First-principles data

Compound; Space group; Functional; Product of resistivity and electron mean free path along the least favourable axis [×10⁻¹⁶ Ω m²]
rhombohedral La3Pd4; No. 148; DFT (r2SCAN); 35.5
tetragonal Zr2PdPtCu2Al2; No. 115; DFT (r2SCAN); 21.8